With ωB97M-V/SMD//B3LYP-D4, we obtain for the first transition state in the aqueous cleavage of the Si-C bond of Si(OH)2F-CH2SiH3 (a cluster model of SiC or SiCO) by HF with H3O⁺ (3 further explicit waters, etchant at 1 mol/L, its parts already together, associative path; at this point: Si-F forms and H transfer) a Wiberg bond order (WBO) of the silicon–carbon bond to the leaving group of 0.80, an IAO atomic charge at the Si centre of 1.87 e, an IAO charge q(C) of the leaving atom of -1.13 e and a Wiberg bond index (WBI) for the incipient Si–F bond of 0.19.

With ωB97M-V/SMD//B3LYP-D4, we obtain for the second transition state in the aqueous cleavage of the Si-C bond of SiF3-CH2OH (a cluster model of a low-k film, as made or after a plasma) by HF (3 further explicit waters, etchant at 1 mol/L, associative path; at this point: Si-O forms, Si-C breaks and 3 H transfers) a Wiberg bond order (WBO) of the silicon–carbon bond to the leaving group of 0.40, an IAO atomic charge at the Si centre of 2.03 e, an IAO charge q(C) of the leaving atom of -0.42 e and a Wiberg bond index (WBI) for the incipient Si–O bond of 0.04.

Calculations on the first transition state in the aqueous cleavage of the Si-C bond of SiH-CH2 at a corner of the cage Si4(CH2)6, whose other corners bear H (a cluster model of SiC) by HF (3 further explicit waters, etchant at 1 mol/L, direct path with no adduct; at this point: 2 H transfers) with ωB97M-V/SMD//B3LYP-D4 yield a Wiberg bond order (WBO) of the silicon–carbon bond to the leaving group of 0.64, an IAO atomic charge at the Si centre of 1.24 e and an IAO charge q(C) of the leaving atom of -1.07 e.

Calculations on the first transition state in the aqueous oxidation of the Si-C bond of Si(OH)2F-CH3 (a cluster model of a low-k organosilicate) by HO2⁻ (3 further explicit waters, etchant at 1 mol/L, multistep oxidation; at this point: Si-O forms) with ωB97M-V/SMD//B3LYP-D4 yield a Wiberg bond order (WBO) of the silicon–carbon bond to the leaving group of 0.78, an IAO atomic charge at the Si centre of 1.85 e, an IAO charge q(C) of the leaving atom of -0.94 e and a Wiberg bond index (WBI) for the incipient Si–O bond of 0.21.

Calculations on the third transition state in the aqueous cleavage of the Si-C bond of Si(OH)2F-CH3 (a cluster model of a low-k organosilicate) by NH2O⁻ (3 further explicit waters, etchant at 1 mol/L, associative path; at this point: Si-C breaks and H transfer) with ωB97M-V/SMD//B3LYP-D4 yield a Wiberg bond order (WBO) of the silicon–carbon bond to the leaving group of 0.34, an IAO atomic charge at the Si centre of 1.80 e and an IAO charge q(C) of the leaving atom of -0.93 e.

With ωB97M-V/SMD//B3LYP-D4, we obtain for the third transition state in the aqueous cleavage of the Si-C bond of SiF3-CH=CH2 (a cluster model of a low-k film, as made or after a plasma) by HF2⁻ (3 further explicit waters, etchant at 1 mol/L, associative path; at this point: Si-C breaks and H transfer) a Wiberg bond order (WBO) of the silicon–carbon bond to the leaving group of 0.44, an IAO atomic charge at the Si centre of 1.95 e and an IAO charge q(C) of the leaving atom of -0.62 e.

Calculations on the first intermediate in the aqueous cleavage of the Si-C bond of SiF3-CH2NH2 (a cluster model of a low-k film, as made or after a plasma) by OH⁻ (3 further explicit waters, etchant at 1 mol/L, associative path; at this point: adduct) with ωB97M-V/SMD//B3LYP-D4 yield a Wiberg bond order (WBO) of the silicon–carbon bond to the leaving group of 0.72, an IAO atomic charge at the Si centre of 1.90 e, an IAO charge q(C) of the leaving atom of -0.60 e and a bond order (Wiberg) of the new Si–O linkage of 0.71.